{"compound": "orthorhombic calcium pyroantimonate(100) surface", "space_group": "Imma", "method": "G0W0 from r2SCAN, with the vacuum from r2SCAN", "G0W0 ionization potential [eV]": 7.71, "depth of the G0W0 quasiparticle conduction band edge below the vacuum level [eV]": 3.15}